Simulation summary

DFT-HSE06 run on NaScAg2AsP (space group P321) (remark: doubtful: it includes the strain energy of another functional's geometry) finished: formation energy referenced to the P6̄2m phases of NaScAg₂As₂ and NaScAg₂P₂ = 9.926 meV per atom